First-principles data

tetragonal V$_3$Pd$_2$ (I4/mmm, no. 139), neutral Pd-site vacancy, simulation box of 25 atoms; HSE06; electronic density of states near the Fermi level (within about 0.4 eV) 0.636 states/eV per atom